Calculated properties

When InGa2N2As [P3m1] (-3% biaxial strain in the (11-20) plane, other dimensions held) is calculated with PBEsol, the density of states within about 0.2 eV of the Fermi level is 0.108 states/eV per atom, the energy relative to the unstrained cell is 25.91 meV/atom and the mean in-plane stress, positive in tension is -9.077 GPa.
When ordered W0.75Mo0.25 [R-3m, No. 166] (under biaxial strain of +1% in the (0001) plane) is calculated with optB88-vdW, the density of states within about 0.2 eV of the Fermi level is 0.517 states/eV per atom and the mean Fermi velocity is 7.649 10⁵ m/s.